Calculated properties

Compound & Space group & Theory & Formation energy [eV per atom] \\
\hline
Mg6CdAl & P4/mmm & PET-OMAD-S (machine-learned potential) & -0.03 \\
TiWCo5NiAl4 & Pmmm & MACE-MPA-0 (machine-learned potential) & -0.42 \\
Ta3NiGe2Si2 & Pmm2 & PBEsol & -0.24 \\
PtNiRuTa & Pmmm & BEEF-vdW & -0.45 \\